DFT results

r²SCAN+rVV10 predicts that P21/c monoclinic HfO2 in which N occupies 1.56% and H occupies 1.56% of the anion sites (variable-cell relaxation to zero stress, Hf32O62NH supercell) has a tr(ε^S)/3 (static, relative) of 17.2, a smallest principal static relative permittivity, strain-clamped of 14.4, a middle principal static relative permittivity at fixed strain of 18.0 and a highest principal component of the static clamped-strain permittivity of 19.3.